Calculated properties

formula; space group; system; method; remark; result
bare monoclinic HfO2(001); -; O atom (bonded to C and Si, and to 2 Hf of the surface) of intact adsorbed Si(OEt)4, coverage 0.95 per nm²; PBEsol ΔSCF on r2SCAN+rVV10 geometries; "not checked against measurements; the surface is metastable, as it has a lower form; partly dissociated, with a bond stretched by over 18%; at best metastable, as a reacted form is lower"; O 1s core-level shift relative to O bonded to C and Si in gas-phase TEOS 0.06 eV
non-crystalline Ga-Zn oxide of metal composition Ga:Zn = 1:1; -; Ga atom (bonded to 4 O at 1.81 to 1.92 Å), no defects, quench #5; LAK on r2SCAN geometries; "such values missed their lab check; a learned potential made the glass"; C_Q(⁷¹Ga) -23.4 MHz
isolated slab with 6 metal-atom layers built from bulk ferroelectric Pca21 HfO2 in the (100) orientation; -; polar axis c, 1×2 cell, bare, 2 Nd for Hf and 1 O vacancy per 51 Å² cell, dopants in the middle layers; r2SCAN+rVV10; "not checked against measurements; the doped film is only metastable"; "mean CN_eff(Nd) 5.95; mean Nd–ligand bond length 2.340 Å; average atoms-in-molecules (AIM) charge on neodymium 2.12 e; shortest interatomic distance d(Nd–Nd) 3.50 Å; d_min(Nd–V_O) 2.06 Å; mean change of the bond vectors well away from the dopants 0.14 Å"
a (001) superlattice of anatase TiO2 and SiO2; -; 2 and 1 cation planes in turn, stress-free, space group C2/c; r2SCAN+rVV10; not checked against measurements; "average length of the bonds to titanium 1.931 Å; shortest Ti–ligand distance 1.882 Å; effective coordination number of Ti 5.8; Δr_max(Ti) from the ideal site 0.26 Å; average length of the bonds to silicon 1.784 Å; shortest Si–ligand distance 1.722 Å"
Sc(OAc)2⁻ + OAc channel of dissociative attachment to Sc(OAc)3 in the gas phase; -; -; r2SCAN-D4//ωB97X-D3(BJ); not checked against measurements; minimum energy thermochemically required for the reaction at 0 K 5.43 eV
Ni(CH2CHCH)/SiCl-covered δ-Ni2Si(100) (b < a < c, Ni-terminated, 8.6 SiCl/nm²); -; surface cell area 1.05 nm²; rev-vdW-DF2; "this method missed its lab check on clean surfaces; the layer rearranges into a higher form than its reference, and a lower one may exist; the layer has a lower arrangement that the search missed"; "energy of formation from Ni(s), CH4(g) and H2(g) 4.14 eV; change in adsorption energy relative to the clean surface (positive = weaker binding) 1.36 eV"
body-centered cubic Ta; -; vacancy-mediated Re diffusion on the Ta sublattice, path: the lowest for long-range travel; RPBE; the same calculation in PBEsol missed its lab check; "ΔVm (> 0 if the migration barrier rises under compression) 1.4 Å3; strain derivative of the migration barrier for biaxial strain in the (110) plane (tensile positive), minimum over orientations -17 meV/%; biaxial strain sensitivity of the activation energy for migration, (110) plane, tension positive, signed maximum over orientations -15 meV/%; strain coefficient of the migration energy under uniaxial tension along [100] -4 meV/%"
bilayer of WSiGeN4 (N-Ge-N-W-N-Si-N from the bottom) on MoSi2N4 with its upper layer shifted 1/6 of the cell's long diagonal from AbBcBbA AbBcBbA stacking; -; sites lettered from the bottom, anions in capitals, strained to a common lattice, AbBcBbA BcCaCcB is at 1/3; r2SCAN+rVV10; not checked against measurements; "stacking energy relative to AbBcBbA BcCaCcB 42.64 meV per unit cell; vertical distance between the nearest atomic planes of adjacent layers 3.195 Å; electrostatic potential difference (vacuum above minus vacuum below) 574.5 mV"
4H-SiC; -; As-on-Si substitution adjacent to a Cl-on-C substitution, 4H polytype, charge -1, spin 1/2, on the hexagonal site of C and the hexagonal site of Si, about C1 symmetry, nucleus: C with 4 Si at 1.84 to 1.89 Å, 1.84 Å from the atom with the most spin; HSE06; -; "A_iso(¹³C) 28.0 MHz; anisotropic ¹³C HFC A_aniso (A∥ = A_iso + 2A_aniso) 2.42 MHz; net unpaired spin inside the atomic Voronoi polyhedron 0.033 electrons; spin-up minus spin-down s occupation in the atom's PAW sphere 0.004 electrons; atomic p spin population ρp (PAW sphere) 0.008 electrons"
F-terminated diamond(100)-(2×1), one F per dimer atom; -; etch step (*C)2(*CF)CF + HF(g) → (*C)2CF2 + *CHF (HF breaking the C-C dimer bond), 1.01 nm² surface cell; HSE06-D3(BJ)//r2SCAN+rVV10 with a ωB97M-V cluster correction; r2SCAN+rVV10 missed its lab check on barriers; "ΔE‡ relative to the adsorbed reactants 6.74 eV; relative TS energy (separated reactants = 0) 6.67 eV; reverse barrier 0.92 eV; overall energy barrier (largest rise from any state to a later one) 6.74 eV"
corundum (Al2O3); -; Ta at an interstitial site, μ_tot(q = +1) = 2 μB, μ_tot(q = 0) = 1 μB; HISS; "from an extrapolated curve; such barriers missed their lab check, and real ones can be far lower"; classical barrier to electron trapping by the defect in charge state +1, from configuration-coordinate curves 0.04 eV
near-interface Si vacancy in SiO2/Si(111); -; 7.8 Å on the Si side of interface 2, site bonded to 4 Si atoms; HSE06; "one site in one model; a nearby site is lower; a lower state of another sort isn't counted; this method missed its lab check"; "Fermi level above the amorphous SiO2 VBM at which charge states -1 and -2 have equal formation energy 4.65 eV; trap level (-1/-2) below EC of a-SiO2 2.83 eV"
Ga2O3; R-3c; corundum-type, [0001] tensile loading, remaining stresses kept at zero; RPBE; "the same calculation in r2SCAN missed its lab check; in r2SCAN an instability sets in before the peak"; theoretical tensile strength, taken at the first true-stress peak 35.1 GPa
reactant complex of the gas-phase reaction Hf(CH3O)(MeCp)2(CH3) + HOSiH2OSiH2OH → Hf(OSiH2OSiH2OH)(CH3O)(MeCp)(CH3) + MeCpH; -; "singlet; path: direct proton transfer from the second OH; second reactant: a molecular model of a pair of neighbouring silanols; surface modeled: silica; MeCpH: 1-methylcyclopentadiene"; ωB97X-D3(BJ); -; "entropy difference ΔS vs. free reactants (298 K, 1 bar) -214.5 J/(mol K); net Hirshfeld charge on the first reactant moiety 0.19 e"
antipolar orthorhombic Pbca HfO2 with a beryllium cation fraction of 3.12% and a compensating oxygen-vacancy concentration of 1.56% of O sites; -; polar-phase (111) in-plane lattice, ε∥ = +2%, this phase in its lowest-energy epitaxial orientation, single quasirandom Hf31BeO63 supercell; PBEsol; not checked against measurements; "smallest pseudocubic lattice constant 5.059 Å; pseudocubic lattice parameter bpc, with apc ≤ bpc ≤ cpc 5.069 Å; largest pseudocubic lattice parameter 5.264 Å"
NbC; Fm-3m; Pt diffusion via vacancies, Nb-site substitutional–vacancy pair, vacancy also on the Nb site; optB86b-vdW on r2SCAN geometries; "not checked against measurements; activation energies built on it missed their lab check"; "3D migration barrier 3.88 eV; peak energy of the highest impurity–vacancy exchange step, measured from the most strongly bound impurity–vacancy pair 3.88 eV"